{"compound": "α-cristobalite SiO2(101) with 4.9 single silanols per nm²", "system": "reaction La-O-H* + Ti(OMe)4 → La-O-Ti(OMe)3* + MeOH (next cycle's ligand exchange; following O-H* + LaCp3 → O-La(C5H5)2* + CpH and then O-La(C5H5)2* + H2O → O-La(C5H5)(OH)* + CpH and then O-La(C5H5)(OH)* + H2O → O-La(OH)2* + CpH; the grafted La is bonded to two O and two OH of the surface), 1.63 nm² cell", "method": "RPBE//r2SCAN+rVV10", "remark": "not checked against measurements; the starting surface has a lower form", "E(pre-reaction complex) − E(surface) − E(gas-phase reactant) [eV]": -0.56, "net energy change from isolated reactants to isolated products [eV]": -0.18, "overall reaction energy at the most favourable site found (isolated reactants → isolated products) [eV]": -0.51, "energy of reaction with all products still adsorbed, relative to the isolated reactants [eV]": -0.36, "gaseous product desorption energy [eV]": 0.18}